Computed values

Within r²SCAN+rVV10, hexafluorobutadiene adsorbed on Si(100)-(2×1), with one NH2 and one H on each dimer, and every NH2 on the same side of the row (adsorbed without dissociation, 0.85/nm²) (remark: not checked against measurements; at best metastable, as a reacted form is lower in r2SCAN+rVV10) is found to have an adsorption energy (negative if bound) of -0.43 eV.